Simulation summary

- SnInPd(11-20) slab in P3m1, No. 156, d_slab = 5.1 Å: GGA-PBE mean distance to the nearest neighbour 2.709 Å, distance between the film's outermost nuclei 3.542 Å, shortest distance between two atoms 2.689 Å
- Mo5W2(100) slab in C2/m, No. 12, d_slab = 4.7 Å: GGA-PBEsol mean distance to the nearest neighbour 2.446 Å, distance between the film's outermost nuclei 3.468 Å, shortest distance between two atoms 2.403 Å
- SnGeO4(001) slab in P-42_1m, No. 113, d_slab = 6.1 Å: GGA-PBEsol mean distance to the nearest neighbour 1.818 Å, distance between the film's outermost nuclei 5.053 Å, shortest distance between two atoms 1.772 Å
- α-PbO2-type GeO2(100) slab, d_slab = 6.5 Å: GGA-PBEsol mean distance to the nearest neighbour 1.838 Å, distance between the film's outermost nuclei 6.351 Å, shortest distance between two atoms 1.786 Å
- InGa2Sb3(11-20) slab in P3m1, No. 156, d_slab = 8.8 Å: GGA-PBEsol mean distance to the nearest neighbour 2.669 Å, distance between the film's outermost nuclei 7.629 Å, shortest distance between two atoms 2.630 Å
- SnCuNi2(100) slab in Ama2, No. 40, d_slab = 8.5 Å: GGA-PBEsol mean distance to the nearest neighbour 2.520 Å, distance between the film's outermost nuclei 6.760 Å, shortest distance between two atoms 2.472 Å
- Ta3CN2(010) slab in Amm2, No. 38, d_slab = 4.6 Å: GGA-PBEsol mean distance to the nearest neighbour 2.016 Å, distance between the film's outermost nuclei 3.497 Å, shortest distance between two atoms 1.991 Å
- LuSi2(11-20) slab in P6/mmm, No. 191, d_slab = 6.1 Å: GGA-PBE mean distance to the nearest neighbour 2.562 Å, distance between the film's outermost nuclei 4.264 Å, shortest distance between two atoms 2.376 Å
- InGaSe2 in R3m, sheet, 1 layer: PBE+D3(BJ) mean distance to the nearest neighbour 2.574 Å, height between the outermost atoms 5.133 Å, lattice constant a 3.892 Å
- tetragonal WSi2(001) slab in I4/mmm, No. 139, d_slab = 7.8 Å: GGA-PBEsol mean distance to the nearest neighbour 2.547 Å, distance between the film's outermost nuclei 6.357 Å, shortest distance between two atoms 2.543 Å
- AlMoTi2(110) slab in Fm-3m, No. 225, d_slab = 6.7 Å: GGA-PBEsol mean distance to the nearest neighbour 2.659 Å, distance between the film's outermost nuclei 4.452 Å, shortest distance between two atoms 2.583 Å
- AuPt, (110)-oriented film, approximately 12 Å thick, {100} in cubic notation, with silver replacing the outermost gold: GGA-PBE mean distance to the nearest neighbour 2.805 Å, height between the outermost atoms 10.26 Å, distance from a replaced site to the nearest atom of the rest of the film 2.906 Å